| Formula | Space group | Functional | Shear modulus (VRH average) [GPa] | Young's modulus E in the Hill approximation [GPa] | Elastic stiffness coefficient c11 [GPa] | Elastic stiffness coefficient c12 [GPa] | Elastic stiffness coefficient c13 [GPa] | Elastic stiffness coefficient c33 [GPa] |
|---|---|---|---|---|---|---|---|---|
| rhombohedral Cd1 Hg2 Te5 Zn2 | No. 160 | Stillinger-Weber (force field) | 17.74 | 47.30 | 77.79 | 36.86 | 31.81 | 69.95 |